[RPBE ΔSCF on r2SCAN+rVV10 geometries] bare Rh(111), F atom (bonded to 3 Rh of the surface; one of 2 alike) of reacted ClF3 (split into Cl (on Rh) and 3 × F (on Rh)), coverage 1.01 per nm² (remark: not checked against measurements; other products may be lower): ΔE_B(F 1s) + Φ(adsorbate-free surface), relative to the average over 3 F bonded to Cl in gaseous ClF3 = -5.36 eV
[HSE06 ΔSCF on r2SCAN+rVV10 geometries] a-HfO2 functionalized with OH at 6.7 groups/nm², surface O atom (bonded to 2 H and Hf; donating an H bond to O; 1.2 Å below the adsorbate-free surface's top heavy atom) beside reacted GeCl4 (split into Cl3Ge (on O) and Cl (on Hf)), coverage 0.84 per nm² (remark: its lab check passed, but had no case like this; one small patch, and a learned potential made the glass; other products may be lower): O 1s core-level binding energy (CLBE, from the surface's pre-adsorption vacuum level, aligned to one measured peak) = 538.12 eV, ΔBE(O 1s) vs. the substrate peak = 3.77 eV
[r2SCAN meta-GGA] c-In2O3, N-Zn pair (N_O–Zn_In), charge +2, C1 symmetry, local vibrational mode: the only one, mainly a stretch of O-N: kinetic energy distribution (KED) fraction for the N atom in the defect = 0.53, fractional contribution to the kinetic energy of the mode from one oxygen atom located 1.26 Å from the defect nitrogen = 0.47, angle of the mode eigenvector to a ⟨110⟩ axis at the defect's nitrogen atom = 8 °
[rev-vdW-DF2] elementary step Rh(CH2CHCH2)(CO)2* → Rh(CH2CHCH2)(CO)* + CO* on RhAl(110) (Al/Rh termination) precovered with 4.0 Al(CH3) per nm², 1.01 nm² cell: Rh-C separation at the saddle point for the dissociating bond = 2.52 angstrom, magnitude of the TS imaginary frequency with the slab atoms held fixed = 86 cm⁻¹, Bader charge on the adsorbate in the transition state (net) = -1.08 e, ZPE correction to E_a,fwd = -0.02 eV
[r2SCAN+rVV10] parallel-plate capacitor of wurtzite-type Al0.75Y0.25N(0001) with both W(110) plates grounded, 8 cation planes thick, ordered alloy with zigzag chains of the rarer cation, bcc W strained to fit the film, single domain, at the interface that the polarization points away from (remark: not checked against measurements; the electrode is strained by up to 5.4%; an interface reacted): number of contacts from film N to electrode W, normalized by interface area = 20.1 per nm², shortest N(film)–W(electrode) distance = 2.04 angstrom, average N(film)–W(electrode) contact distance = 2.33 angstrom, number of contacts from film Al to electrode W, normalized by interface area = 20.1 per nm², shortest Al(film)–W(electrode) distance = 2.67 angstrom, average Al(film)–W(electrode) contact distance = 3.01 angstrom
[HSE06 on r2SCAN geometries] amorphous In-Ga-Zn-O (In:Ga:Zn = 3:2:1), O atom (bonded to 2 In and 2 Ga; 3.05 Å from the defect) at an O vacancy (charge 0; the missing O was bonded to 1 In, 2 Ga and 1 Zn; nearest metals In at 1.6 Å, Ga at 1.6 Å, Ga at 2.7 Å, Zn at 3.1 Å and Ga at 3.2 Å) (remark: such values missed their lab check; a learned potential made the glass; the structure isn't a minimum in HSE06): ¹⁷O quadrupole coupling C_Q (eQV_zz/h) = 3.04 MHz
[G0W0@ωB97X-D3(BJ)//ωB97X-D3(BJ)] gaseous SiH2Br, name: bromosilyl radical (remark: not checked against measurements): IE of occupied level 7, numbered from the top with degenerate levels merged = 13.4 eV, IE of occupied level 8, numbered from the top with degenerate levels merged = 13.7 eV, IE of occupied level 9, numbered from the top with degenerate levels merged = 17.4 eV, IE of occupied level 10, numbered from the top with degenerate levels merged = 18.1 eV, IE of occupied level 11, numbered from the top with degenerate levels merged = 24.6 eV
[rev-vdW-DF2 + harmonic transition-state theory] Si diffusion toward the bulk at the Cu(100) surface, 1.7 Si atoms/nm², from its most stable site on the surface to that 2.15 to 4.3 Å deep (remark: not checked against measurements; a whole plane shifted sideways, so it may depend on the slab's size; the saddle leads to a state with a displaced host atom): decadic logarithm of the 200 °C rate coefficient in s⁻¹ = -14.3, decadic logarithm of the 300 °C rate coefficient in s⁻¹ = -9.6, decadic logarithm of the 400 °C rate coefficient in s⁻¹ = -6.3
[r2SCAN+rVV10] bulk CdF2 (Fm-3m), etch reaction CdF2(s) + TMEDA(g) → CdF2(TMEDA)(g) (TMEDA = tetramethylethylenediamine): overall reaction energy, normalized per atom removed = 1.64 eV
[r2SCAN+rVV10//rev-vdW-DF2] HCHO adsorbed on Al/Ru-terminated RuAl(110) (remark: the same calculation in rev-vdW-DF2 missed its lab check; the slab's lower magnetic state isn't used): energy of adsorption (negative = exothermic) = -1.99 eV, ΔE_form with CH4, H2O and H2 gases as the energy reference = 0.62 eV
[r2SCAN meta-GGA] O vacancy with added NH near the interface of nitrided SiO2 on the polar faces of 4H-SiC, 0.9 Å into the amorphous SiO2 from interface 1, the Si face, (0001), of 4H-SiC against nitrided SiO2 (remark: one site in one model; the passivant doesn't stay bonded at the defect; includes a wider rearrangement of the stack; not checked against measurements): passivation reaction energy (negative if exothermic) exchanging atoms with N2 molecules and H2 molecules (Fermi level at mid-gap of 4H-SiC) = -3.16 eV, passivation reaction energy (negative if exothermic) from NH3, releasing H2 (Fermi level at mid-gap of 4H-SiC) = -2.17 eV
[HSE06 hybrid DFT] ordered In0.5Al0.5P (#115), Si-for-In substitution, with the pure elements as reservoirs (remark: not checked against measurements): defect formation energy E^f for a mid-gap Fermi level = 0.56 eV, lowest-formation-energy charge state at midgap = 1 e, defect formation energy at the valence band maximum (q = +1) = -0.57 eV, defect formation energy at the valence band maximum (q = 0) = 1.60 eV
[binary-encounter-Bethe (BEB) theory on G0W0 levels//ωB97X-D3(BJ)] gaseous SiF(OMe), name: fluoro(methoxo)silicon (remark: not checked against measurements): electron-impact ionisation rate coefficient for Maxwellian electrons at kT = 2 eV = 1.6e-16 m³/s, electron-impact ionisation rate coefficient for Maxwellian electrons at kT = 3 eV = 1.4e-15 m³/s, electron-impact ionisation rate coefficient for Maxwellian electrons at kT = 5 eV = 9.7e-15 m³/s, electron-impact ionisation rate coefficient for Maxwellian electrons at kT = 10 eV = 5.4e-14 m³/s
[r2SCAN meta-GGA] Cl_O in amorphous In-Ga-Zn-O (In:Ga:Zn = 2:3:1), at an O site originally bonded to Ga at 1.88 Å, Ga at 2.02 Å, Zn at 2.12 Å, In at 2.22 Å (remark: a learned potential made the glass; not checked against measurements; one site in one model; one of its charges may have a lower form; includes a lasting rearrangement of the glass; in a larger cell the conduction band may take its electrons): (-1/+1) level's depth below the conduction band minimum = -0.88 eV
[rev-vdW-DF2] fully passivated Si(100)-2×1 with one OH on each dimer atom along one side of the row and one H on each along the other, band of the Si-O stretch of OH bonded to Si (one mode per cell) at the reacting site after the step O-H* + MoO2Cl2 → O-MoO2Cl* + HCl, 1.2 nm² cell (remark: the product may have lower forms): average bond length for the stretching mode = 1.680 angstrom
[harmonic transition-state theory on rev-vdW-DF2] Ru(C6H6)(chd)* to Ru(cyclo[CCHCHCHCHCH])(chd)* + H* conversion on the (0001) surface of ruthenium precovered with 7.5 CO per nm², 1.59 nm² cell, chd: 1,3-cyclohexadiene (remark: this method missed its lab check on clean surfaces' barriers): log10 of the forward rate constant in s⁻¹ at 200 °C = 3.7, log10 of the forward rate constant in s⁻¹ at 300 °C = 5.4, log10 of the forward rate constant in s⁻¹ at 400 °C = 6.7
[r2SCAN meta-GGA] Ga-Zn-O in the amorphous phase (Ga:Zn at. ratio 1:5), O atom (bonded to 1 Ga and 2 Zn; 3.11 Å from the defect) at interstitial H (charge -1; as a hydroxyl; nearest metals Ga at 2.3 Å, Zn at 2.6 Å, Zn at 2.7 Å, Ga at 2.7 Å and Ga at 3.4 Å) (remark: such values missed their lab check; a learned potential made the glass; metals trap two of the electrons, and in HSE06 such forms are almost never as stable as charge +1): ¹⁷O quadrupole coupling C_Q (eQV_zz/h) = 5.47 MHz, electric field gradient asymmetry parameter = 0.36
[r2SCAN+rVV10] orthorhombic antipolar HfO2 (space group No. 61, Pbca) containing yttrium on 12.5% of its cation sites and charge-balancing oxygen vacancies on 3.12% of its O sites, clamped to the polar phase's (111) plane at 0% biaxial strain, in its own lowest orientation, one quasi-random Hf28Y4O62 cell (remark: not checked against measurements): energy relative to the polar orthorhombic Pca2_1 film = -6.1 meV per formula unit
[r2SCAN+rVV10 on rev-vdW-DF2 geometries] clean θ-TaN(0001) slab terminated in Ta, ordered monolayer of the amine C4H11N (R-NH2 → RNH2*, R = butyl), 5.38 molecules per nm², 2 per cell (remark: not checked against measurements): substrate workfunction (WF) before SAM deposition = 5.24 eV
[r2SCAN meta-GGA] W2C (P-31m), Be migration by the vacancy mechanism, on W's site, paired with a vacancy of W (remark: not checked against measurements): impurity–vacancy binding energy (positive if attractive) = 0.15 eV
[HSE06 ΔSCF on r2SCAN geometries] amorphous In-Ga-Zn oxide (In:Ga:Zn = 3:1:1), Ga atom (neighbours O at 1.86, 1.96, 1.97 and 2.31 Å; H at 1.55 Å; nearest metal Zn at 2.84 Å; 1.55 Å from the defect) at an O vacancy holding two H (charge 0; as two H on metals; the missing O was bonded to 1 In and 2 Ga; nearest metals Ga at 2.0 Å, Ga at 2.2 Å, In at 2.7 Å, In at 3.4 Å and In at 3.6 Å) (remark: not checked against measurements; a learned potential made the glass): E_B(Ga 2p) − ⟨E_B(Ga 2p, defect-free film)⟩ = -0.12 eV
[DD-PBE0 on HSE06 geometries] periclase (MgO), Na-vacancy pair (Na_Mg–V_O), charge 0, spin 1/2, about C4v symmetry, nucleus: Mg with 5 O at 2.02 to 2.10 Å, 3.13 Å from the atom with the most spin, mean of 4 alike (remark: the isotropic part lacks core polarization): ²⁵Mg isotropic hyperfine coupling constant = -11.9 MHz, ²⁵Mg axial hyperfine parameter b (A∥ = a + 2b) = -1.43 MHz
[rev-vdW-DF2] SiO2 (amorphous, surface OH: 4.1 nm⁻²), band of the Si-O stretch of OH bonded to Si (mixed with the motion of the slab's own bonds; the lower in wavenumber of 2 such; 3 modes per cell), 1.5 nm² cell (remark: one small patch, and a learned potential made the glass): average bond length for the stretching mode = 1.640 angstrom
[r2SCAN meta-GGA] F_O in amorphous In-Ga-Zn-O (In:Ga:Zn = 1:4:1), at an O site originally bonded to Ga at 1.91 Å, Zn at 1.92 Å, In at 2.44 Å (remark: a learned potential made the glass; not checked against measurements; one site in one model): Fermi level, counted upwards from the conduction band minimum, at which the ion takes two electrons and parts into a neutral O vacancy and a distant ion (charge +1) = 0.56 eV